Heusler Ni2ZrGa
functional: r2SCAN
E_form of the lowest-energy stoichiometric antisite pair: 1.53 eV